First-principles data

Q: What does r2SCAN ΔSCF on r2SCAN+rVV10 geometries give for a Cl atom (in Cl3Ti; bonded to Ti, and to 2 Ru of the surface) of the adsorbed product of the step TiCl4 → TiCl3* + Cl* on adsorbate-free Ru(0001) (coverage 0.99 per nm²) (remark: its lab check passed, but had no case like this; the product may have lower forms)?
A: The Cl 2p3/2 binding energy (referenced to the Fermi level, calibrated to one measured line) is 199.14 eV.